Simulation summary

At the r2SCAN+rVV10 level, C19H13IN2O2 (P2_1) shows a nearest neighbours (C–H) of 1.08 Å, a nearest neighbours (C–O) of 1.21 Å, a nearest neighbours (C–N) of 1.30 Å, a nearest neighbours (C–C) of 1.37 Å and a nearest neighbours (C–I) of 2.10 Å.
At the r²SCAN level, In3Ga8Sn (R3m) shows an interband ε2 (3 eV) of 4.6 and an interband ε2 (5 eV) of 1.0.